First-principles data

Ti substituting for Sc at the Σ3 (112)[1-10] symmetric tilt grain boundary in L12 Al3Sc, 1.22 solute atoms per nm² by DFT (r2SCAN) -> minimum Ti-Al distance 2.70 Å, Q_Bader of solute Ti 0.86 e, expansion normal to the boundary relative to the clean boundary -0.06 Å